Computed values

We ran LAK on r2SCAN geometries on an O atom (bonded to 1 In, 1 Ga and 1 Zn; 2.82 Å from the defect) at an O vacancy (charge 0; the missing O was bonded to 3 Ga; nearest metals Ga at 1.4 Å, Ga at 1.7 Å, Ga at 2.4 Å, Ga at 3.5 Å and In at 3.6 Å) in In-Ga-Zn oxide (amorphous, 1:4:1 metal atomic ratio) (remark: such values missed their lab check; a learned potential made the glass) and found that its C_Q(¹⁷O) is 5.09 MHz.
We ran HSE06 on r2SCAN geometries on an O atom (bonded to 3 Ga; 3.12 Å from the defect) at an O vacancy (charge +2; the missing O was bonded to 3 Ga; nearest metals Ga at 2.1 Å, Ga at 2.2 Å, Ga at 3.0 Å, Ga at 3.1 Å and Ga at 3.3 Å) in Ga<sub>2</sub>O<sub>3</sub> with an amorphous structure (remark: such values missed their lab check; a learned potential made the glass; the sign means little, as η is near 1) and found that its C_Q(¹⁷O) is 4.90 MHz.
When an O atom (bonded to 2 In and 2 Zn at 1.89 to 2.33 Å) in a-InZnO (In:Zn = 1:2) (defect-free, quenched sample 7) is calculated with r2SCAN (remark: such values missed their lab check; a learned potential made the glass), the C_Q(¹⁷O) is 2.10 MHz and the η<sub>Q</sub> is 0.82.
We ran HSE06 on r2SCAN geometries on an O atom (bonded to 1 In, 1 Ga and 2 Zn; 3.06 Å from the defect) at an O vacancy holding one H (charge -1; as H on metal; the missing O was bonded to 2 In and 2 Zn; nearest metals In at 1.6 Å, In at 2.0 Å, Zn at 2.1 Å, Zn at 3.2 Å and Zn at 3.5 Å) in In-Ga-Zn oxide (amorphous, 5:1:3 metal atomic ratio) (remark: such values missed their lab check; a learned potential made the glass; metals trap two of the electrons, and in HSE06 such forms are almost never as stable as charge +1) and found that its C_Q(¹⁷O) is -3.47 MHz.
When an O atom (bonded to 1 In and 2 Ga; 3.75 Å from the defect) at an O vacancy with one H 3.5 Å away (charge -1; as H on metal; the missing O was bonded to 3 In and 1 Ga; the metals nearest to the vacant site are In at 1.6 Å, In at 1.8 Å, In at 2.2 Å, Zn at 3.5 Å and Ga at 3.6 Å) in InGaZnO<sub>4</sub> with an amorphous structure is calculated with LAK on r2SCAN geometries (remark: such values missed their lab check; a learned potential made the glass; metals trap two of the electrons, and in HSE06 such forms are almost never as stable as charge +1), the C_Q(¹⁷O) is 5.18 MHz.
When an O atom (bonded to 2 In and 2 Zn at 1.94 to 2.10 Å) in a-InZnO (In:Zn = 1:1) (defect-free, quenched sample 6) is calculated with HSE06 on r2SCAN geometries (remark: such values missed their lab check; a learned potential made the glass), the C_Q(¹⁷O) is -2.22 MHz.
We ran HSE06 on r2SCAN geometries on an O atom (bonded to 2 In and 2 Zn; 2.61 Å from the defect) at an O vacancy holding one H (charge +1; as H on metal; the missing O was bonded to 3 In and 1 Zn; nearest metals In at 2.2 Å, In at 2.5 Å, Zn at 2.5 Å, In at 2.5 Å and In at 3.0 Å) in amorphous In-Ga-Zn oxide (In:Ga:Zn = 1:3:6) (remark: such values missed their lab check; a learned potential made the glass) and found that its C_Q(¹⁷O) is 2.80 MHz.
We ran LAK on r2SCAN geometries on an O atom (bonded to 2 In and 1 Ga; 3.93 Å from the defect) at interstitial H (charge -1; as a hydroxyl; nearest metals In at 2.5 Å, In at 2.5 Å, In at 2.6 Å, In at 2.8 Å and Ga at 3.0 Å) in a-InGaO (In:Ga = 1:1) (remark: such values missed their lab check; a learned potential made the glass; metals trap two of the electrons, and in HSE06 such forms are almost never as stable as charge +1; includes a lasting rearrangement of the glass) and found that its C_Q(¹⁷O) is 4.67 MHz.
When an O atom (bonded to 1 In and 2 Ga at 1.82 to 2.13 Å) in amorphous In-Ga oxide (In:Ga = 1:5) (defect-free, quenched sample 5) is calculated with r2SCAN (remark: such values missed their lab check; a learned potential made the glass), the C_Q(¹⁷O) is 6.45 MHz and the η<sub>Q</sub> is 0.17.
We ran HSE06 on r2SCAN geometries on an O atom (bonded to 3 In and 1 Zn; 3.90 Å from the defect) at an O vacancy holding two H (charge 0; as two H on metals; the missing O was bonded to 3 In; nearest metals In at 1.8 Å, In at 2.2 Å, In at 2.3 Å, In at 3.1 Å and In at 3.3 Å) in a-InZnO (In:Zn = 5:1) (remark: such values missed their lab check; a learned potential made the glass; includes a lasting rearrangement of the glass) and found that its C_Q(¹⁷O) is -4.36 MHz.
When an O atom (bonded to 2 In and 2 Zn; 2.97 Å from the defect) at an O vacancy holding two H (charge +2; as one H on metal and a hydroxyl; the missing O was bonded to 3 In and 1 Zn; nearest metals In at 2.1 Å, In at 2.1 Å, Zn at 2.5 Å, In at 2.6 Å and Zn at 3.2 Å) in amorphous In-Ga-Zn oxide (In:Ga:Zn = 2:1:3) is calculated with LAK on r2SCAN geometries (remark: such values missed their lab check; a learned potential made the glass), the C_Q(¹⁷O) is -1.37 MHz.
We ran r2SCAN on an O atom (bonded to 2 Ga and 1 Zn; 2.93 Å from the defect) at interstitial H (charge -1; as a hydroxyl; nearest metals Ga at 2.3 Å, Zn at 2.4 Å, Zn at 2.7 Å, In at 2.8 Å and Ga at 2.8 Å) in In-Ga-Zn oxide (amorphous, 1:3:2 metal atomic ratio) (remark: such values missed their lab check; a learned potential made the glass; metals trap two of the electrons, and in HSE06 such forms are almost never as stable as charge +1; includes a lasting rearrangement of the glass) and found that its C_Q(¹⁷O) is 5.06 MHz and its η<sub>Q</sub> is 0.47.
We ran LAK on r2SCAN geometries on an O atom (bonded to 1 In and 2 Ga; 2.87 Å from the defect) at an O vacancy holding two H (charge +2; as one H on metal and a hydroxyl; the missing O was bonded to 1 In, 2 Ga and 1 Zn; nearest metals Ga at 1.8 Å, Ga at 2.3 Å, In at 2.4 Å, Zn at 2.8 Å and Ga at 3.4 Å) in In-Ga-Zn oxide (amorphous, 2:3:1 metal atomic ratio) (remark: such values missed their lab check; a learned potential made the glass) and found that its C_Q(¹⁷O) is 5.61 MHz.
We ran r2SCAN on an O atom (bonded to 1 Ga and 2 Zn at 1.82 to 1.91 Å) in In-Ga-Zn oxide (amorphous, 1:1:2 metal atomic ratio) (defect-free, quenched sample 8) (remark: such values missed their lab check; a learned potential made the glass) and found that its C_Q(¹⁷O) is 4.42 MHz and its η<sub>Q</sub> is 0.41.
We ran LAK on r2SCAN geometries on an O atom (bonded to 2 In and 2 Ga; 2.78 Å from the defect) at interstitial H (charge -1; as H on metal; nearest metals Zn at 1.6 Å, In at 2.1 Å, In at 2.6 Å, In at 3.0 Å and In at 3.4 Å) in In-Ga-Zn oxide (amorphous, 2:1:2 metal atomic ratio) (remark: such values missed their lab check; a learned potential made the glass; usually not the lowest form at this charge) and found that its C_Q(¹⁷O) is 2.00 MHz.
We ran HSE06 on r2SCAN geometries on an O atom (bonded to 1 In and 2 Ga; 2.60 Å from the defect) at interstitial H (charge -1; as a hydroxyl; nearest metals Ga at 2.5 Å, In at 2.7 Å, Ga at 2.8 Å, Ga at 3.0 Å and In at 3.1 Å) in a-InGaO (In:Ga = 1:2) (remark: such values missed their lab check; a learned potential made the glass; metals trap two of the electrons, and in HSE06 such forms are almost never as stable as charge +1) and found that its C_Q(¹⁷O) is 6.74 MHz.
When an O atom (bonded to 2 In and 1 Zn; 2.55 Å from the defect) at an O vacancy holding two H (charge 0; as two H on metals; the missing O was bonded to 3 In and 1 Zn; nearest metals In at 2.0 Å, In at 2.1 Å, In at 2.4 Å, Zn at 2.7 Å and In at 3.3 Å) in a-InZnO (In:Zn = 2:1) is calculated with r2SCAN (remark: such values missed their lab check; a learned potential made the glass), the C_Q(¹⁷O) is 5.26 MHz and the η<sub>Q</sub> is 0.18.
When an O atom (bonded to 2 In and 2 Ga; 2.82 Å from the defect) at an O vacancy with one H 3.5 Å away (charge -1; as H on metal; the missing O was bonded to 1 Ga and 3 Zn; the metals nearest to the vacant site are Zn at 1.5 Å, Ga at 1.7 Å, Zn at 2.0 Å, In at 3.3 Å and Ga at 3.5 Å) in In-Ga-Zn oxide (amorphous, 3:2:1 metal atomic ratio) is calculated with HSE06 on r2SCAN geometries (remark: such values missed their lab check; a learned potential made the glass; metals trap two of the electrons, and in HSE06 such forms are almost never as stable as charge +1), the C_Q(¹⁷O) is 2.64 MHz.
We ran r2SCAN on an O atom (bonded to 2 In and 1 Zn; 3.83 Å from the defect) at an O vacancy holding one H (charge +1; as H on metal; the missing O was bonded to 3 In and 1 Zn; nearest metals In at 2.1 Å, In at 2.2 Å, Zn at 2.6 Å, In at 2.7 Å and Zn at 2.9 Å) in amorphous In-Ga-Zn oxide (In:Ga:Zn = 3:1:1) (remark: such values missed their lab check; a learned potential made the glass) and found that its C_Q(¹⁷O) is 6.05 MHz and its η<sub>Q</sub> is 0.11.
When an O atom (bonded to 1 Ga and 2 Zn; 3.85 Å from the defect) at an O vacancy holding one H (charge -1; as H on metal; the missing O was bonded to 1 Ga and 3 Zn; nearest metals Zn at 1.8 Å, Zn at 1.9 Å, Ga at 2.3 Å, Zn at 2.4 Å and Zn at 3.3 Å) in a-GaZnO (Ga:Zn = 1:2) is calculated with r2SCAN (remark: such values missed their lab check; a learned potential made the glass; metals trap two of the electrons, and in HSE06 such forms are almost never as stable as charge +1; includes a lasting rearrangement of the glass), the C_Q(¹⁷O) is 4.47 MHz and the η<sub>Q</sub> is 0.80.
We ran r2SCAN on an O atom (bonded to 2 Ga and 1 Zn; 2.77 Å from the defect) at interstitial H (charge +1; as a hydroxyl; nearest metals Zn at 2.3 Å, Ga at 2.4 Å, Ga at 2.9 Å, Zn at 3.0 Å and Ga at 3.1 Å) in a-GaZnO (Ga:Zn = 2:1) (remark: such values missed their lab check; a learned potential made the glass; includes a lasting rearrangement of the glass) and found that its C_Q(¹⁷O) is 5.02 MHz and its η<sub>Q</sub> is 0.69.
We ran r2SCAN on an O atom (bonded to 4 In; 3.07 Å from the defect) at an O vacancy holding one H (charge +1; as H on metal; the missing O was bonded to 3 In and 1 Ga; nearest metals Ga at 1.8 Å, In at 2.2 Å, In at 2.3 Å, In at 2.8 Å and Ga at 3.4 Å) in a-InGaO (In:Ga = 3:1) (remark: such values missed their lab check; a learned potential made the glass) and found that its C_Q(¹⁷O) is -2.41 MHz and its η<sub>Q</sub> is 0.85.
When an O atom (bonded to 2 Ga and 1 Zn; 2.91 Å from the defect) at an O vacancy holding two H (charge 0; as two H on metals; the missing O was bonded to 1 Ga and 2 Zn; nearest metals Ga at 1.8 Å, Zn at 2.0 Å, Zn at 2.1 Å, Zn at 2.8 Å and Zn at 3.7 Å) in a-GaZnO (Ga:Zn = 1:1) is calculated with r2SCAN (remark: such values missed their lab check; a learned potential made the glass), the C_Q(¹⁷O) is 4.74 MHz and the η<sub>Q</sub> is 0.43.
When an O atom (bonded to 1 In and 3 Zn; 3.48 Å from the defect) at an O vacancy (charge +2; the missing O was bonded to 1 In, 1 Ga and 2 Zn; nearest metals Zn at 1.9 Å, Zn at 2.2 Å, Ga at 2.4 Å, In at 2.6 Å and Zn at 3.1 Å) in In-Ga-Zn oxide (amorphous, 5:1:6 metal atomic ratio) is calculated with LAK on r2SCAN geometries (remark: such values missed their lab check; a learned potential made the glass), the C_Q(¹⁷O) is 1.28 MHz.